Relaxed structures from a DFT study of As on N's site in GaAl7N8 (Cm)

They can include metastable forms and reference structures, such as a clean host or a free molecule. Learned potentials proposed many of the starting structures, and made any amorphous part.

A periodic cell (Al28AsGa4N31, charge +4), relaxed in r2SCAN with forces of up to 0.18 eV/Å left:
64
Lattice="-5.0094 -6.2314 -5.3961 5.0094 -6.2314 5.3961 -5.0098 -6.2314 5.3975" pbc="T T T"
Al -3.55 -6.242 -3.673
Al -5.119 -7.935 -2.642
N -4.424 -6.242 -1.96
N -4.334 -9.354 -1.786
Al -2.458 -9.386 -1.74
Al -2.458 -3.098 -1.74
As -2.341 -6.242 -1.541
N -2.003 -12.473 0.028
Ga -4.91 -9.299 0.038
N -6.865 -9.223 -0.004
Al -4.962 -6.242 0.025
Al -4.974 -12.473 0.071
N -1.85 -9.339 0.063
N -1.849 -3.145 0.063
N -6.974 -12.473 0.171
Ga -0.104 -6.241 0.244
Al -7.279 -10.724 0.833
Al -2.531 -10.904 0.94
N -4.255 -7.719 0.926
N 0.703 -10.951 0.98
N -4.431 -10.928 0.98
N 0.663 -7.866 1.015
N 0.664 -4.616 1.015
N 0.703 -1.533 0.98
Al -2.372 -7.818 1.072
Al -2.372 -4.666 1.072
N -6.922 -13.975 2.708
N -1.95 -14.023 2.729
N -6.923 -10.972 2.708
N -1.95 -10.923 2.729
Al -4.962 -7.794 2.705
Al -4.941 -14.023 2.783
Al -4.941 -10.923 2.783
Al -0.11 -10.781 2.754
Al 0.043 -7.795 2.791
Al 0.043 -4.689 2.791
N -1.855 -7.823 2.857
N -1.855 -4.66 2.857
N -4.411 -15.601 3.646
Al -2.521 -15.561 3.642
Al -2.521 -9.385 3.642
N 0.675 -9.361 3.609
N -4.411 -9.345 3.646
N -4.354 -6.241 3.562
Al 2.495 -6.242 3.603
N -4.457 -12.473 3.709
Al -2.525 -12.473 3.674
Al -2.477 -6.242 3.672
N 0.6 -6.242 3.676
Ga 4.872 -6.241 5.249
Al -4.956 -15.577 5.446
N -1.836 -12.473 5.423
N -1.856 -9.492 5.392
Al -4.956 -9.369 5.445
Ga 0.1 -9.417 5.432
Al -2.269 -7.991 6.228
N 0.754 -10.996 6.322
Al 2.478 -7.811 6.336
Al -2.471 -13.979 6.354
Al -2.471 -10.968 6.354
N 0.578 -7.788 6.375
N -1.851 -14.034 8.135
N -1.851 -10.913 8.134
Al 0.047 -10.921 8.101

A periodic cell (Al56AsGa8N63, charge +4), relaxed in r2SCAN with forces of up to 0.13 eV/Å left:
128
Lattice="-10.0192 -6.2314 0.0014 10.0192 -6.2314 -0.0014 -0.0004 -6.2314 10.7936" pbc="T T T"
N -1.887 -9.359 0.02
Al -4.965 -6.231 0.016
N -1.976 -6.231 0.006
N 3.105 -6.232 0.029
Al 5.002 -6.231 0.016
N -1.887 -3.103 0.02
N -6.993 -6.231 0.103
Al 2.708 -10.732 0.793
Al -7.313 -7.963 0.793
Al -2.543 -10.894 0.907
N 0.679 -10.934 0.943
N -4.437 -7.767 0.942
Al -2.507 -7.793 0.916
N 0.603 -7.831 0.938
Al 7.477 -7.799 0.906
Al 2.495 -7.744 0.927
N 5.614 -7.745 0.945
N -4.437 -4.696 0.943
Al -2.507 -4.669 0.916
Al 2.496 -4.719 0.926
N 5.613 -4.717 0.945
N 0.604 -4.631 0.938
N 0.678 -1.528 0.943
Al 1.4 -12.462 1.699
N 3.065 -10.956 2.669
N -1.963 -10.884 2.704
Al -0.143 -10.751 2.72
Al -4.953 -7.787 2.737
N -1.942 -7.782 2.72
Al -0.031 -7.758 2.712
N 3.099 -7.8 2.714
Al 4.999 -7.785 2.719
N 8.056 -7.81 2.703
N -6.953 -7.744 2.667
Al -4.954 -4.678 2.738
N -1.943 -4.681 2.72
Al -0.031 -4.704 2.712
N 3.099 -4.665 2.713
Al 4.999 -4.678 2.718
Al -0.143 -1.712 2.72
N 0.529 -12.463 3.388
Al -2.534 -12.463 3.602
Al -7.53 -9.386 3.634
N 5.571 -9.351 3.616
Al 7.467 -9.367 3.622
N -4.448 -9.344 3.617
Al -2.552 -9.328 3.623
N 0.611 -9.323 3.569
Al 2.49 -9.31 3.635
N 0.588 -6.231 3.604
Al 2.489 -6.232 3.612
N 5.611 -6.232 3.574
N 0.611 -3.139 3.568
N -4.48 -6.232 3.655
Al -2.526 -6.231 3.653
As 2.644 -12.468 3.812
Ga 0.002 -15.576 5.416
Ga -5.018 -12.462 5.414
N -1.88 -12.462 5.376
Al -0.007 -12.462 5.39
N -1.945 -9.355 5.405
N 3.122 -9.385 5.405
N -6.898 -9.307 5.405
Al -4.984 -9.346 5.427
Ga 0.002 -9.348 5.417
Al 5.035 -9.347 5.426
N 8.075 -9.338 5.403
N -1.894 -6.231 5.421
Al 0.009 -6.231 5.403
N 3.051 -6.231 5.408
Ga 4.904 -12.461 5.59
Al -2.501 -14.014 6.309
N 0.701 -13.945 6.275
N 0.701 -10.979 6.274
Al -7.496 -10.901 6.317
N -4.391 -10.88 6.332
Al -2.501 -10.91 6.309
Al 7.535 -10.907 6.318
Al -2.485 -7.786 6.319
N 0.634 -7.767 6.312
Al 2.523 -7.792 6.316
N 5.629 -7.812 6.331
N 0.635 -4.694 6.312
Al 2.59 -14.04 6.4
Al 2.592 -10.885 6.399
N 5.653 -10.848 6.362
N -4.368 -7.844 6.363
Al -4.988 -14.022 8.11
N -1.865 -14.009 8.089
Al 0.03 -13.998 8.089
Al -10.014 -10.889 8.068
N -6.896 -10.897 8.124
Al -4.989 -10.902 8.11
N -1.865 -10.916 8.089
Al 0.031 -10.926 8.089
Al 5.046 -10.891 8.133
N 8.14 -10.912 8.111
Al -4.973 -7.802 8.134
N -1.88 -7.782 8.112
Al 0.005 -7.804 8.067
N 3.124 -7.795 8.122
N 3.146 -14.025 8.152
N 3.146 -10.9 8.152
N 0.64 -6.231 8.905
Al -2.455 -15.571 8.988
N 0.607 -15.578 8.991
Al 2.504 -15.565 8.974
Al -7.497 -12.462 8.975
N -4.424 -12.462 9.019
Al -2.501 -12.462 8.987
N 0.65 -12.462 8.967
Al 2.543 -12.462 9.029
N 5.596 -12.462 9.016
Al 7.475 -12.462 8.962
N -4.346 -9.36 8.971
Al -2.455 -9.353 8.988
Al 2.503 -9.359 8.974
N 0.606 -9.346 8.991
N 5.674 -9.333 8.969
Ga -0.157 -6.231 10.586
N 3.105 -15.466 10.749
N 3.105 -9.46 10.747
Al 0.007 -15.553 10.775
Ga -0.017 -12.462 10.789
N 8.014 -12.463 10.789
Al 0.007 -9.371 10.775
Ga 5.069 -9.391 10.776
Ga -4.95 -9.302 10.778

A periodic cell (Al28AsGa4N31, charge +5, atomic moments summing to 0.5 μB), relaxed in r2SCAN with forces of up to 0.18 eV/Å left:
64
Lattice="-5.0094 -6.2314 -5.3961 5.0094 -6.2314 5.3961 -5.0098 -6.2314 5.3975" pbc="T T T"
Al -3.532 -6.242 -3.651
Al -5.101 -7.94 -2.633
N -4.355 -6.242 -1.911
N -4.339 -9.368 -1.789
Al -2.467 -9.393 -1.738
Al -2.467 -3.091 -1.738
As -2.322 -6.242 -1.507
N -1.999 -12.474 0.022
Ga -4.925 -9.315 0.029
N -6.875 -9.234 -0.003
Al -4.971 -6.242 0.041
Al -4.979 -12.473 0.066
N -1.853 -9.361 0.059
Ga 0.113 -6.241 0.149
N -1.853 -3.122 0.06
N -6.974 -12.473 0.167
Al -7.279 -10.733 0.839
Al -2.531 -10.925 0.94
N -4.287 -7.732 0.931
N 0.711 -10.955 0.996
N -4.433 -10.929 0.978
N 0.647 -7.861 0.999
N 0.647 -4.622 0.999
N 0.711 -1.529 0.996
Al -2.45 -7.935 1.093
Al -2.45 -4.548 1.094
N -6.926 -13.952 2.74
N -1.931 -14.025 2.727
N -6.926 -10.995 2.74
N -1.931 -10.922 2.727
Al -4.98 -7.794 2.717
Al -4.938 -14.032 2.774
Al -4.938 -10.914 2.774
Al -0.092 -10.776 2.763
N -1.864 -7.816 2.83
Al 0.034 -7.786 2.783
N -1.864 -4.668 2.831
Al 0.034 -4.697 2.784
N -4.411 -15.602 3.647
Al -2.52 -15.559 3.645
Al -2.52 -9.387 3.645
N -4.411 -9.344 3.647
N 0.67 -9.347 3.607
N -4.365 -6.242 3.565
Al 2.487 -6.242 3.603
N -4.419 -12.473 3.665
Al -2.49 -12.473 3.652
Al -2.491 -6.242 3.665
N 0.591 -6.242 3.669
Ga 4.879 -6.242 5.261
Al -4.959 -15.595 5.443
N -1.848 -12.473 5.421
N -1.866 -9.481 5.393
Al -4.959 -9.352 5.443
Ga 0.084 -9.4 5.425
Al -2.27 -7.982 6.235
N 0.722 -10.983 6.327
Al 2.478 -7.79 6.337
Al -2.462 -13.988 6.356
Al -2.461 -10.958 6.355
N 0.576 -7.785 6.374
N -1.864 -14.037 8.133
N -1.864 -10.91 8.133
Al 0.029 -10.921 8.113

A periodic cell (Al56AsGa8N63, charge +5, atomic moments summing to 0.5 μB), relaxed in r2SCAN with forces of up to 0.10 eV/Å left:
128
Lattice="-10.0192 -6.2314 0.0014 10.0192 -6.2314 -0.0014 -0.0004 -6.2314 10.7936" pbc="T T T"
N -1.885 -9.364 0.011
Al -4.963 -6.231 0.005
N 3.107 -6.232 0.005
Al 5.006 -6.231 0.001
N -1.885 -3.098 0.011
N -6.986 -6.231 0.104
Al 2.715 -10.73 0.787
Al -7.305 -7.965 0.788
Al -2.533 -10.899 0.902
N -4.436 -7.772 0.924
Al -2.503 -7.797 0.9
N 0.607 -7.831 0.926
Al 7.486 -7.795 0.901
Al 2.497 -7.74 0.91
N 5.621 -7.742 0.933
N -4.436 -4.69 0.924
Al -2.503 -4.665 0.9
Al 2.497 -4.723 0.91
N 5.621 -4.72 0.933
N 0.607 -4.631 0.927
N 0.694 -10.939 0.954
N 0.694 -1.523 0.955
Al 1.436 -12.463 1.707
N 3.073 -10.971 2.687
N -1.939 -10.895 2.701
Al -0.121 -10.749 2.724
Al -4.94 -7.799 2.712
N -1.933 -7.792 2.703
Al -0.024 -7.76 2.697
N 3.1 -7.798 2.697
Al 5 -7.779 2.702
N 8.08 -7.799 2.7
N -6.947 -7.725 2.687
Al -4.94 -4.664 2.712
N -1.934 -4.671 2.703
Al -0.024 -4.702 2.697
N 3.1 -4.666 2.697
Al 5 -4.683 2.701
Al -0.121 -1.713 2.725
N 0.622 -12.463 3.437
Al -2.534 -12.463 3.598
Al -7.529 -9.398 3.622
Al 7.472 -9.359 3.608
N -4.446 -9.348 3.603
Al -2.547 -9.335 3.609
N 0.616 -9.317 3.568
Al 2.49 -9.297 3.622
N 5.573 -9.346 3.602
N -4.442 -6.232 3.601
Al -2.483 -6.231 3.613
N 0.582 -6.231 3.595
Al 2.486 -6.232 3.597
N 5.613 -6.231 3.563
N 0.616 -3.146 3.567
As 2.676 -12.464 3.826
N -1.882 -12.463 5.371
Al -0.017 -12.462 5.405
Al -4.988 -9.364 5.407
N -1.955 -9.357 5.394
N 3.118 -9.361 5.392
N -6.902 -9.333 5.393
Ga -0.017 -9.331 5.403
Al 5.032 -9.33 5.406
N 8.064 -9.336 5.392
N -1.914 -6.231 5.406
Al 0.002 -6.231 5.394
N 3.051 -6.231 5.391
Ga 5.001 -6.231 5.398
Ga -0.018 -3.13 5.403
Ga -4.877 -6.23 5.492
Al -2.507 -14.012 6.303
N 0.665 -13.962 6.278
N 0.665 -10.963 6.277
Al -7.505 -10.924 6.311
N -4.395 -10.882 6.322
Al -2.507 -10.913 6.303
Al 7.547 -10.896 6.313
N 5.639 -10.845 6.338
N -4.381 -7.847 6.338
Al -2.473 -7.797 6.314
N 0.625 -7.762 6.308
Al 2.515 -7.77 6.311
N 5.624 -7.811 6.321
N 0.625 -4.699 6.308
Al 2.504 -14.161 6.416
Al 2.505 -10.766 6.416
Al -4.993 -14.021 8.1
N -1.88 -14.011 8.085
Al 0.006 -14.003 8.1
N 3.137 -14.019 8.118
N -6.901 -10.898 8.115
Al -4.993 -10.904 8.1
N -1.88 -10.915 8.085
Al 0.006 -10.922 8.1
N 3.137 -10.906 8.118
Al 5.039 -10.897 8.117
N 8.135 -10.912 8.1
Al -4.98 -7.797 8.118
N -1.885 -7.782 8.101
Al 0.002 -7.802 8.068
N 3.118 -7.796 8.114
Al 0.003 -4.661 8.067
N 5.665 -9.34 8.949
N 0.639 -6.231 8.909
Al -2.463 -15.575 8.982
N 0.606 -15.58 8.988
Al 2.502 -15.57 8.973
Al -7.499 -12.463 8.974
N -4.431 -12.462 9.008
Al -2.51 -12.463 8.983
N 0.639 -12.462 8.956
Al 2.527 -12.463 9.011
N 5.594 -12.463 8.995
Al 7.477 -12.463 8.957
N -4.354 -9.353 8.951
Al 2.502 -9.356 8.973
Al -2.463 -9.35 8.982
N 0.606 -9.345 8.988
Ga -0.146 -6.231 10.596
N 3.11 -15.465 10.74
N 3.11 -9.461 10.739
Al 0.008 -15.556 10.773
N -1.978 -12.463 10.792
Ga -0.02 -12.462 10.783
N 8.022 -12.463 10.781
Al 0.007 -9.368 10.773
Ga 5.074 -9.398 10.762
Ga -4.945 -9.296 10.764

A periodic cell (Al28AsGa4N31, charge +5, net moment 1 μB), relaxed in HSE06 with forces of up to 0.20 eV/Å left:
64
Lattice="-5.0094 -6.2314 -5.3961 5.0094 -6.2314 5.3961 -5.0098 -6.2314 5.3975" pbc="T T T"
Al -3.537 -6.242 -3.663
Al -5.101 -7.939 -2.632
N -4.331 -6.242 -1.913
N -4.338 -9.368 -1.789
Al -2.464 -9.389 -1.739
Al -2.464 -3.094 -1.739
As -2.328 -6.242 -1.522
N -2.002 -12.473 0.022
Ga -4.925 -9.316 0.028
N -6.873 -9.234 -0.002
Al -4.975 -6.242 0.043
Al -4.979 -12.473 0.067
N -1.854 -9.358 0.06
Ga 0.128 -6.242 0.15
N -1.854 -3.125 0.059
N -6.979 -12.473 0.171
Al -7.277 -10.732 0.844
Al -2.531 -10.923 0.94
N -4.285 -7.73 0.928
N 0.709 -10.957 0.993
N -4.434 -10.929 0.979
N 0.648 -7.863 0.999
N 0.648 -4.621 0.999
N 0.709 -1.526 0.993
Al -2.447 -7.93 1.094
Al -2.447 -4.554 1.093
N -1.931 -14.024 2.727
N -6.933 -13.944 2.744
N -6.933 -11.003 2.744
N -1.931 -10.923 2.728
Al -4.978 -7.795 2.715
Al -4.941 -14.033 2.774
Al -4.941 -10.914 2.774
Al -0.091 -10.776 2.765
N -1.866 -7.816 2.833
Al 0.033 -7.786 2.783
N -1.866 -4.668 2.832
Al 0.033 -4.698 2.783
N -4.412 -15.602 3.648
Al -2.52 -15.559 3.645
Al -2.495 -12.473 3.65
Al -2.521 -9.387 3.645
N -4.412 -9.345 3.648
N 0.671 -9.347 3.607
N -4.364 -6.242 3.562
Al 2.485 -6.242 3.603
N -4.428 -12.473 3.669
Al -2.488 -6.242 3.669
N 0.59 -6.242 3.67
Ga 4.874 -6.242 5.255
Al -4.96 -15.594 5.443
N -1.851 -12.473 5.419
N -1.864 -9.481 5.394
Al -4.961 -9.353 5.443
Ga 0.085 -9.4 5.425
Al -2.268 -7.983 6.24
N 0.724 -10.985 6.324
Al 2.478 -7.791 6.336
Al -2.459 -13.99 6.358
Al -2.459 -10.957 6.358
N 0.575 -7.786 6.375
N -1.862 -14.036 8.135
N -1.862 -10.91 8.135
Al 0.032 -10.92 8.111

A periodic cell (Al28AsGa4N31, charge +5, net moment 1 μB), relaxed in DD-RSH-CAM with forces of up to 0.17 eV/Å left:
64
Lattice="-5.0094 -6.2314 -5.3961 5.0094 -6.2314 5.3961 -5.0098 -6.2314 5.3975" pbc="T T T"
Al -3.547 -6.242 -3.673
Al -5.092 -7.946 -2.632
N -4.327 -6.242 -1.921
N -4.338 -9.373 -1.787
Al -2.468 -9.395 -1.736
Al -2.468 -3.089 -1.735
As -2.341 -6.242 -1.553
N -2.004 -12.474 0.024
Ga -4.924 -9.319 0.029
N -6.872 -9.237 0.001
Al -4.973 -12.473 0.071
N -1.854 -9.358 0.065
Al -4.971 -6.241 0.058
Ga 0.13 -6.242 0.144
N -1.853 -3.126 0.065
N -6.982 -12.473 0.171
Al -7.283 -10.733 0.842
Al -2.53 -10.926 0.943
N -4.292 -7.737 0.932
N 0.705 -10.962 0.992
N -4.431 -10.929 0.979
N 0.649 -7.86 0.997
N 0.649 -4.623 0.997
N 0.705 -1.522 0.992
Al -2.455 -7.926 1.094
Al -2.455 -4.557 1.095
N -6.928 -13.953 2.738
N -1.921 -14.024 2.731
N -6.928 -10.993 2.738
N -1.921 -10.922 2.73
Al -4.977 -7.794 2.718
Al -4.935 -14.028 2.772
Al -4.935 -10.918 2.772
Al -0.082 -10.769 2.764
N -1.867 -7.82 2.832
Al 0.032 -7.787 2.779
N -1.867 -4.664 2.833
Al 0.032 -4.697 2.779
N -4.412 -15.599 3.648
Al -2.518 -15.558 3.65
Al -2.49 -12.473 3.649
Al -2.518 -9.389 3.65
N -4.412 -9.348 3.648
N 0.671 -9.342 3.609
N -4.365 -6.242 3.561
Al 2.479 -6.242 3.607
N -4.419 -12.473 3.667
Al -2.492 -6.242 3.663
N 0.584 -6.242 3.668
Ga 4.869 -6.242 5.248
Al -4.958 -15.589 5.443
N -1.85 -12.473 5.424
N -1.862 -9.478 5.397
Al -4.959 -9.357 5.443
Ga 0.085 -9.396 5.425
Al -2.274 -7.982 6.239
N 0.717 -10.978 6.328
Al 2.479 -7.789 6.34
Al -2.46 -13.996 6.361
Al -2.46 -10.951 6.361
N 0.578 -7.786 6.375
N -1.861 -14.034 8.137
N -1.861 -10.913 8.137
Al 0.032 -10.921 8.115
